V₈Pt in I4/mmm, No. 139 by r²SCAN -> volume per atom 13.4 A^3/atom